With r²SCAN, we obtain for TaAs<sub>2</sub>(100) (I4/mmm, #139) (thickness t = 10.2 Å) a specific surface energy of 1.27 J/m².
Calculations on the (001) surface of TaPt2 (I4/mmm) (16.8 Å film) with HSE06 (remark: doubtful: it includes the strain energy of another functional's geometry) yield a specific surface energy of 2.52 J/m².
Calculations on the (10-10) surface of PbSnS2 (P-3m1) (4.7 Å film) with PET-OMat-S (machine-learned potential) yield a specific surface energy of 0.20 J/m².
With LDA, we obtain for RhNiCuZn(110) (F-43m, #216) (thickness t = 8.2 Å) (remark: doubtful: it includes the strain energy of another functional's geometry) a specific surface energy of 2.07 J/m².